Computed values

## Tl4V2O7 [P-3m1], (10-10) surface, 15.8 Å film
r²SCAN results
specific surface energy: 0.3 J/m²